Calculated properties

[a collision-limit estimate on r2SCAN-D4//PBE0-D3(BJ)] gas-phase reaction [InCl2(OAc)]2 → 2 InCl2(OAc) (remark: not checked against measurements): log10 of an upper bound on the high-pressure rate constant in s⁻¹ (200 °C) = 8.1, log10 of an upper bound on the high-pressure rate constant in s⁻¹ (300 °C) = 10.0, log10 of an upper bound on the high-pressure rate constant in s⁻¹ (400 °C) = 11.4
[a collision-limit estimate on ωB97M(2)//PBE0-D3(BJ)] gas-phase reaction Mg(hfac)2 → Mg(hfac) + hfac, hfac: hexafluoroacetylacetonato (remark: not checked against measurements): log10 of an upper bound on the high-pressure rate constant in s⁻¹ (200 °C) = -37.8, log10 of an upper bound on the high-pressure rate constant in s⁻¹ (300 °C) = -27.4, log10 of an upper bound on the high-pressure rate constant in s⁻¹ (400 °C) = -20.1
[a collision-limit estimate on ωB97M-V//PBE0-D3(BJ)] gas-phase reaction In(NMe2)2 → In(NMe2) + NMe2 (remark: not checked against measurements): log10 of an upper bound on the high-pressure rate constant in s⁻¹ (200 °C) = 12.0
[a collision-limit estimate on r2SCAN-D4//PBE0-D3(BJ)] the gas-phase reaction NbF4(OEt) → NbF4 + OEt (remark: not checked against measurements): log10 of an upper bound on the high-pressure rate constant in s⁻¹ (200 °C) = -22.8, log10 of an upper bound on the high-pressure rate constant in s⁻¹ (300 °C) = -15.4, log10 of an upper bound on the high-pressure rate constant in s⁻¹ (400 °C) = -10.2